Task: estimate the HSE06 result for ordered ZnSe0.75S0.25 [R3m, No. 160].
Answer: ΔHf -0.89 eV per atom

Q: What does r2SCAN give for cubic CaZrO3?
A: The ΔHf is -3.40 eV per atom.
In experiments on CaZrO3 (Pnma), the formation enthalpy is -1765.2 kJ/mol, or -3.6591 eV/atom (298 K).

Task: estimate the r2SCAN+rVV10 result for Bi24RhSb7Se48 [Cm, No. 8].
Answer: ΔHf -0.36 eV per atom

Q: What does r2SCANh give for SrMg2Bi2 [P-3m1, No. 164]?
A: The ΔHf is -0.80 eV per atom.

Q: What does PBEsol give for Ti3GeC2 [P63/mmc]?
A: The ΔHf is -0.93 eV per atom.

Q: What does r2SCAN give for Zn24PaV15O64 [Cm]?
A: The ΔHf is -2.17 eV per atom.

Q: What does r2SCAN give for Na6U2Mo4O21 [P-1, No. 2]?
A: The ΔHf is -2.48 eV per atom.

Task: estimate the r2SCAN+U+rVV10 result for Ba16CdMn7I48 [P-1].
Answer: ΔHf -1.67 eV per atom